Computed values

A sodium interstitial in stibnite Sb2S3 was studied in r²SCAN+rVV10 (remark: this charge state isn't settled), where its shortest Na–S bond length, q = -1 equals 2.57 Å.